First-principles data

SOGGA run on Cs2CeI5Br in #8 finished: energy of mixing from Cs2CeBr6 and Cs2CeI6 in the P-3m1 structure = 2.447 meV/atom